transition-state theory on rev-vdW-DF2//r²SCAN+rVV10 gives the reaction O-Cu(dmap)* + H2O → O-Cu(OH)* + Hdmap (co-reactant's ligand exchange; following O-H* + Cu(dmap)2 → O-Cu(dmap)* + Hdmap; the grafted Cu is bonded to one O and one OH of the surface; dmap = 1-dimethylamino-2-propoxo) on α-cristobalite SiO2(101) surface with a single-silanol density of 4.9 nm⁻² (slab model with a 1.63 nm² lateral cell) (remark: r2SCAN+rVV10 missed its lab check on barriers; the products lie above the transition state; the reference surface relaxed to a lower form) a log k (base 10, s⁻¹) referenced to the adsorbed state, T = 300 °C of 5.4 and a log k (base 10, s⁻¹) referenced to the adsorbed state, T = 400 °C of 6.5.

transition-state theory on HSE06-D3(BJ)//r²SCAN+rVV10 with a ωB97M-V cluster correction gives the etch step (*Ge)2(*GeH)GeF + HCl(g) → (*Ge)2GeClF + *GeH2 (HCl breaking the Ge-Ge dimer bond) on H-terminated Ge(100)-(2×1) (one H per dimer atom) (simulation box with 1.28 nm² in-plane area) (remark: r2SCAN+rVV10 missed its lab check on barriers) a decadic logarithm of the barrier-crossing rate constant in s⁻¹ from the adsorbed state at 25 °C of -15.7, a decadic logarithm of the barrier-crossing rate constant in s⁻¹ from the adsorbed state at 250 °C of -3.5 and a decadic logarithm of the barrier-crossing rate constant in s⁻¹ from the adsorbed state at 600 °C of 3.1.

transition-state theory on r²SCAN+rVV10 gives the reaction O-H* + SiH3(NiPr2) → O-SiH3* + HNiPr2 (first ligand exchange) on Si(111), with one OH on each top Si atom (simulation box cross-sectional area: 1.15 nm2) (remark: this method missed its lab check on barriers) a decadic logarithm of the unimolecular rate constant (s⁻¹) for reaction of the adsorbed complex at 100 °C of 6.3, a decadic logarithm of the unimolecular rate constant (s⁻¹) for reaction of the adsorbed complex at 200 °C of 7.5, a decadic logarithm of the unimolecular rate constant (s⁻¹) for reaction of the adsorbed complex at 300 °C of 8.3 and a decadic logarithm of the unimolecular rate constant (s⁻¹) for reaction of the adsorbed complex at 400 °C of 8.9.

transition-state theory on HSE06-D3(BJ)//r²SCAN+rVV10 gives the reaction N-H* + TiBr4 → N-TiBr3* + HBr (first ligand exchange) on β-Si3N4(0001) with 6.0 NH2 and 6.0 NH per nm² (1.50 nm² cell) (remark: r2SCAN+rVV10 missed its lab check on barriers; a lower path may exist) a base-10 logarithm of the rate constant (in s⁻¹) for surmounting the barrier from an intermediate at 400 °C of 5.6.

transition-state theory on r²SCAN+rVV10 predicts that the reaction O-H* + WCl6 → O-WCl5* + HCl (first ligand exchange) on α-Al2O3(0001) bearing 15.3 bridging OH per nm² (hydroxylated) (simulation box cross-sectional area: 1.37 nm2) (remark: this method missed its lab check on barriers; a higher saddle may lie on the way; the saddle covers only a later part of the step) has a log₁₀(k/s⁻¹) from the initial state at 100 °C of 10.5, a log₁₀(k/s⁻¹) from the initial state at 200 °C of 11.0, a log₁₀(k/s⁻¹) from the initial state at 300 °C of 11.3 and a log₁₀(k/s⁻¹) from the initial state at 400 °C of 11.6.